AlPtScGe (#63)
functional: DFT-PBEsol
density: 8.330 g/cm³
mean distance to the nearest neighbour: 2.584 Å
lattice constant a: 3.297 Å
lattice constant b: 18.87 Å
lattice constant c: 4.353 Å
mean distance from the Sc site to its 14 nearest neighbours: 3.046 Å

RbLiCuP (P21/m)
functional: DFT-HSE06
density: 3.192 g/cm³
mean distance to the nearest neighbour: 2.590 Å
lattice constant a: 6.183 Å
lattice constant b: 4.908 Å
lattice constant c: 6.428 Å
β of the conventional cell: 94.49 °